First-principles data

* trigonal MoReS4 in P-3m1: BLYP N(E) within ~0.4 eV of EF 0.456 states/eV per atom
* orthorhombic Mn3Co2PtGe6 in Cmmm: r2SCAN N(E) within ~0.4 eV of EF 0.381 states/eV per atom, spin polarisation in the vicinity of the Fermi level -6.13 %, largest atomic spin magnetic moment 2.380 Bohr magnetons
* hexagonal Ta2Nb2VMoN6 in P-6, uniaxially strained by +3% along [0001]: r2SCAN+rVV10 (remark: doubtful) N(E) within ~0.4 eV of EF 0.352 states/eV per atom
* monoclinic ordered Co2Si0.75Ge0.25 in Pm, ISPIN = 1: PBE N(E) within ~0.4 eV of EF 1.039 states/eV per atom
* cubic Cu3S4 in Fd-3m, in the Co3S4 lattice: r2SCAN N(E) within ~0.4 eV of EF 0.669 states/eV per atom
* MnFePt in Cm: PBE N(E) within ~0.4 eV of EF 1.211 states/eV per atom, largest atomic spin magnetic moment 2.694 Bohr magnetons
* RbOs2O6 in Fd-3m, +3% biaxial strain in the (001) plane: WC N(E) within ~0.4 eV of EF 0.618 states/eV per atom
* ZrNbCN in P4mm, +3% biaxial strain in the (001) plane: PBE N(E) within ~0.4 eV of EF 0.410 states/eV per atom, E_strained − E_unstrained 38.93 meV per atom, average in-plane normal stress (+ tensile, − compressive) 16.40 GPa
* PdCo in R-3m: revPBE (remark: not the ground state) N(E) within ~0.4 eV of EF 1.606 states/eV per atom, largest atomic spin magnetic moment 1.984 Bohr magnetons; vs measured: PdCo (phase not stated): ordered moment = 2 μB (for Co, neutron diffraction)
* trigonal TaSiC2 in P3m1, (0001) in-plane biaxial strain of -1.2%: AM05 N(E) within ~0.4 eV of EF 0.293 states/eV per atom
* orthorhombic Mo2TiVO8 in Pmmm: LDA (remark: doubtful: the cells may be in different spin or electronic states, so their differences needn't come from the stated change) N(E) within ~0.4 eV of EF 0.628 states/eV per atom
* monoclinic Ta2TiRuO8 in P2/m: PBE N(E) within ~0.4 eV of EF 0.466 states/eV per atom